{"compound": "[Ru(CH₂N₅)(CH₃N₅)(OH)₂(H₂O)₂](aq)", "system": "octahedral, doublet, ligand bound by 2 ring N, protonated at ring N; ligand, in any protonation state: 5-aminotetrazolate", "method": "ωB97M-V/SMD//B3LYP-D4 with no outer waters", "spin population on Ru": 0.86}